Computed values

compound & system & functional & remark & result \\
\hline
clean (100) face of silicon with p(2×2)-ordered buckled dimers & band of the N-C stretch of CH3 bonded to N (mixed with the rock of CH3 bonded to N; N-C stretch of CH2 bonded to C and N; the higher in wavenumber of 2 such; one mode per cell) at the reacting site after the step Hf(NEtMe)4 → Hf(NEtMe)3* + NEtMe*, A_cell = 1.2 nm² & GGA-PBEsol & not checked against measurements; the product may have lower forms; rough, from few k-points & infrared intensity per cell, sum of the two in-plane polarizations 40 km/mol \\
α-cristobalite SiO2(101) with 4.9 single silanols per nm² & band of the scissor of CH2 bonded to two C (mixed with the antisymmetric deformation of CH3 bonded to O; antisymmetric deformation of CH3 bonded to C; 2 modes per cell) at the reacting site after the step O-H* + Si(nPr)(OMe)3 → O-Si(nPr)(OMe)2* + MeOH, 1.6 nm² cell & GGA-PBEsol & not checked against measurements; the product may have lower forms; rough, from few k-points & infrared intensity per cell, sum of the two in-plane polarizations 19 km/mol \\
β-Si3N4(0001) covered with NH2 (6.0 nm⁻²) and NH (6.0 nm⁻²) & band of the rock of CH3 bonded to N (mixed with the antisymmetric N-C stretch of CH3 bonded to N; the 2nd highest in wavenumber of 4 such; 3 modes per cell) at the reacting site after the step N-H* + HfCp(NMe2)3 → N-Hf(C5H5)(NMe2)2* + HNMe2, A_cell = 1.5 nm² & r2SCAN+rVV10 & not checked against measurements; the product may have lower forms & absolute IR intensity A per cell (E-field perpendicular to the surface) 4.2 km/mol \\